Calculated properties

thermal TiCl4–SiHCl3–H2 ABC ALD cycle for TiSi2 on the Si/Ti-terminated (131) face of C54-TiSi2 (a < b < c), doses: 10 Pa for 2 s then 100 Pa for 10 s then 100 Pa for 10 s, with 5 s purges
functional: a mean-field microkinetic model on optB88-vdW//rev-vdW-DF2 (worse than guessing on published processes)
remark: this model missed its lab check; some by-products' volatility is assumed; etching; that may be false, as this functional puts deposition too far uphill
net Si growth per cycle (300 °C): -0.66 atoms/nm²
net Ti growth per cycle (300 °C): -0.33 atoms/nm²

alpha-quartz silicon(IV) oxide, Ga-S pair (Ga_Si–S_O), global-minimum configuration found for each charge state
functional: DD-r2SCAN
remark: not checked against measurements
transition level above valence band (0/-1): 4.60 eV
pressure coefficient of the transition level's height above the valence band (0/-1): 51 meV/GPa
pressure coefficient of the transition level's depth below the conduction band (0/-1): 78 meV/GPa

Si on Al's site near the interface of Al2O3 on Si(001), 7.1 Å into the amorphous Al2O3 from interface 2, the lower (001) face of Si against Al2O3, at a site bonded to 5 O, Fermi level at the VBM of Si, against Si and fcc Al
functional: HSE06 hybrid DFT
remark: one site in one model; includes a wider rearrangement of the stack; not converged with the cell's size; a hybrid's energy for a metal is a doubtful reference; not checked against measurements
formation energy (charge +1): 0.76 eV

In-Ga-O in the amorphous phase (In:Ga at. ratio 1:1), O atom (bonded to 3 In at 2.01 to 2.10 Å), quenched sample no. 6, free of defects
functional: r2SCAN meta-GGA
remark: such values missed their lab check; a learned potential made the glass
quadrupole coupling C_Q of ¹⁷O: 5.44 MHz
field-gradient asymmetry η: 0.57

amorphous indium gallium zinc oxide with an atomic ratio of In:Ga:Zn = 1:4:1, Ga atom (bonded to 4 O; 3.52 Å from the defect) at an O vacancy holding one H (charge +1; as H on metal; the missing O was bonded to 1 In, 1 Ga and 1 Zn; nearest metals Ga at 2.1 Å, Zn at 2.1 Å, In at 2.7 Å, Ga at 2.7 Å and Zn at 3.1 Å)
functional: r2SCAN meta-GGA
remark: such values missed their lab check; a learned potential made the glass
quadrupole coupling C_Q of ⁷¹Ga: -17.3 MHz
field-gradient asymmetry η: 0.47

the reaction cyclo[CH(SiI2)CHCHCHCH]* → (Cp)* + SiI2* on Ni/Si-terminated NiSi(010) (axes b < a < c)
functional: rev-vdW-DF2
remark: not checked against measurements; a bond is so stretched that an adsorbate may be little more than its pieces
reaction energy (each species adsorbed separately): -0.24 eV

rutile SnO2 (P42/mnm), Au migration by the interstitial mechanism, path: the lowest for long-range travel along one line, charge +1
functional: r2SCAN meta-GGA
remark: not checked against measurements
migration barrier: 0.20 eV
migration volume (positive if pressure raises the barrier): -2.8 Å³
slope of the migration barrier with tensile biaxial strain in the (001) plane: 77 meV/%
slope of the migration barrier with tensile strain under uniaxial stress along [100]: 15 meV/%

Mo (Im-3m), ordered alloy with Sb on 1 of 16 Mo sites, neutral Mo15Sb cell of symmetry Pm-3m, in tension along [100], other stresses relaxed
functional: r2SCAN meta-GGA
distance between the Mo-Mo neighbours that the load stretches most (at 0% tensile strain): 3.228 Å
distance between the Mo-Mo neighbours that the load stretches most (at 1% tensile strain): 3.264 Å
distance between the Mo-Mo neighbours that the load stretches most (at 2.5% tensile strain): 3.318 Å
distance between the Mo-Mo neighbours that the load stretches most (at 5% tensile strain): 3.412 Å
distance between the Mo-Mo neighbours that the load stretches most (at 7.5% tensile strain): 3.507 Å
distance between the Mo-Mo neighbours that the load stretches most (at 10% tensile strain): 3.604 Å